DFT results

CH2N on Al-terminated theta-phase CuAl2(001) with a preadsorbed nitrogen density of 8.2 × 10¹⁴ atoms/cm², slab cell with a surface area of 1.46 nm² by rev-vdW-DF2 (remark: the surface itself rearranges; the layer rearranges into a higher form than its reference, and a lower one may exist; the search may have missed a lower arrangement of the layer; may include a further rebuilding of the surface) -> closest C(ads)–Al(surf) contact 2.00 angstrom, closest N(ads)–Al(surf) contact 1.81 angstrom, C–H bond length in the adsorbate 1.11 angstrom, C–N bond length in the adsorbate 1.48 angstrom
CHNH2 on the Al-terminated (100) surface of RuAl by rev-vdW-DF2 -> closest C(ads)–Al(surf) contact 1.95 angstrom, closest C(ads)–Ru(surf) contact 2.44 angstrom, closest N(ads)–Al(surf) contact 2.00 angstrom, C–H bond length in the adsorbate 1.11 angstrom, C–N bond length in the adsorbate 1.51 angstrom, N–H bond length in the adsorbate 1.03 angstrom